| crystal | symmetry | case | functional | remark | result |
|---|---|---|---|---|---|
| silicon (Si) | Fd3̄m, No. 227 | lithium interstitial at the Lomer edge dislocation, Burgers vector 1/2⟨110⟩, line along ⟨110⟩, glide plane (001), core structure: 5/7 ring, one defect per 15.4 Å of line | r²SCAN | this method missed its lab check; the crystal between the cell's cores is strongly sheared | binding energy to the dislocation (positive if they attract, Fermi level 0.21 eV above the valence band) 0.41 eV; binding energy to the dislocation (positive if they attract, Fermi level 0.54 eV above the valence band) 0.41 eV |
| aluminum nitride (AlN) | P6₃mc, No. 186 | S_N at a perfect a-type screw dislocation in the basal plane, Burgers vector 1/3⟨11-20⟩, line along ⟨11-20⟩, core structure: shuffle set, in the middle of a six-membered ring, one defect per 12.4 Å of line | HSE06 on r2SCAN geometries | the same calculation in r2SCAN missed its lab check in Si | binding energy to the dislocation (positive if they attract, charge +1) 1.23 eV |
| indium phosphide (InP) | F4̄3m, No. 216 | V_In at the P core of the 90° Shockley partial dislocation, Burgers vector 1/6⟨112⟩, line along ⟨110⟩, glide plane (111), core structure: glide set, with the double-period reconstruction, one defect per 16.7 Å of line | r²SCAN | this method missed its lab check in Si; includes the potential of a charged line, which depends on the cell; a neighbour fills the vacancy at the core or in the bulk | binding energy to the dislocation (positive if they attract, Fermi level at mid-gap, charge -1 at the core and +1 in the bulk) 1.56 eV; binding energy to the dislocation (positive if they attract, charge -3) 1.83 eV |
| silicon carbide (SiC) | P6₃mc, No. 186 | substitutional Sc on the Si site at the C core of the basal 90° Shockley partial dislocation, 4H polytype, Burgers vector 1/3⟨1-100⟩, line along ⟨11-20⟩, glide plane (0001), core structure: glide set, with the single-period reconstruction, one defect per 12.3 Å of line | dielectric-dependent r2SCAN hybrid on r2SCAN geometries | the same calculation in r2SCAN missed its lab check in Si | binding energy to the dislocation (positive if they attract, charge -1) 1.17 eV |
| GaP | F-43m | interstitial Ni at the P core of the 90° Shockley partial, Burgers vector 1/6⟨112⟩, line along ⟨110⟩, glide plane (111), core structure: glide set, with the double-period reconstruction, one defect per 15.4 Å of line | HSE06 on r2SCAN geometries | the same calculation in r2SCAN missed its lab check in Si; includes the potential of a charged line, which depends on the cell | binding energy to the dislocation (positive if they attract, Fermi level 0.52 eV above the valence band) 0.58 eV; binding energy to the dislocation (positive if they attract, Fermi level 1.48 eV above the valence band) 1.84 eV |
| gallium arsenide (GaAs) | F4̄3m, No. 216 | N_As at the Ga core of the 90° Shockley partial dislocation, Burgers vector 1/6⟨112⟩, line along ⟨110⟩, glide plane (111), core structure: glide set, with the double-period reconstruction, one defect per 16.0 Å of line | HSE06 on r2SCAN geometries | the same calculation in r2SCAN missed its lab check in Si | binding energy to the dislocation (positive if they attract, Fermi level 0.45 eV above the valence band) 0.65 eV; binding energy to the dislocation (positive if they attract, Fermi level 1.19 eV above the valence band) 0.62 eV |